Q: What does r2SCAN ΔSCF give for the C_S–Hᵢ pair in 2H-molybdenum disulfide (2H polytype, at the measured lattice, charge -1, atom: Mo with 1 C at 2.11 Å and 5 S at 2.40 to 2.41 Å, 2.1 Å from the defect) (remark: such values missed their lab check, which had only other elements)?
A: The Mo 3d core-level binding energy shift from the defect-free crystal is -0.65 eV, the initial-state Mo 3d binding-energy shift with respect to the pristine crystal is -0.69 eV and the final-state term of the Mo 3d CLS (referenced to the defect-free bulk) is 0.04 eV.

Task: estimate the LAK ΔSCF on r2SCAN geometries result for a Mo atom (bonded to 10 Mo at 2.58 to 3.21 Å and 2 Hf at 3.18 to 3.65 Å; 2.0 Å from the defect's centre; in the electrode's outer plane) at an O vacancy (1.9 Å into the monoclinic HfO2(010) from the electrode's outer plane) in a stack of (010)-oriented monoclinic HfO₂ between (110)-oriented molybdenum electrodes with an additional 5.6 oxygen atoms per square nanometre (remark: atoms' shifts narrowly missed their lab check; one small model of the interface).
Answer: Mo 3d binding energy shift with respect to the same atom without the defect -0.30 eV

Task: estimate the r2SCAN ΔSCF result for a Mo atom (bonded to 2 O at 2.10 to 2.28 Å, 1 N at 2.11 Å and 4 Mo at 2.77 to 3.27 Å; bonded to the added N; in the electrode's outer plane) at interstitial N (1.3 Å outside the electrode's outer plane) in a stack of amorphous Al₂O₃ film with Mo(110) top and bottom electrodes and 6.2 × 10¹⁴ cm⁻² of extra oxygen (remark: atoms' shifts narrowly missed their lab check; one small model of the interface; the stack has a lower, rebuilt form; includes a wider rearrangement of the stack).
Answer: Mo 3d binding energy shift with respect to the same atom without the defect 0.47 eV

Task: estimate the r2SCAN ΔSCF on HSE06+D3(BJ) geometries result for a Mo atom (bonded to 6 S at 2.39 Å; 3.1 Å into the monolayer MoS2 from the interface) in a stack of h-BN on monolayer MoS2 (remark: atoms' shifts narrowly missed their lab check; one small model of the interface).
Answer: core-level Mo 3d binding-energy shift (relative to the mean line inside the monolayer MoS2) 0.00 eV

Q: What does r2SCAN ΔSCF on HSE06+D3(BJ) geometries give for a Mo atom (bonded to 6 S at 2.39 Å; 3.1 Å into the monolayer MoS2 from the interface) in a stack of amorphous Al2O3 on monolayer MoS2 (remark: atoms' shifts narrowly missed their lab check; one small model of the interface)?
A: The core-level Mo 3d binding-energy shift (relative to the mean line inside the monolayer MoS2) is 0.01 eV.

Q: What does r2SCAN ΔSCF on HSE06+D3(BJ) geometries give for a Mo atom (bonded to 6 S at 2.38 to 2.39 Å; 3.1 Å into the monolayer MoS2 from the interface) in a stack of amorphous SiO₂/monolayer MoS₂ stack (remark: atoms' shifts narrowly missed their lab check; one small model of the interface)?
A: The core-level Mo 3d binding-energy shift (relative to the mean line inside the monolayer MoS2) is 0.00 eV.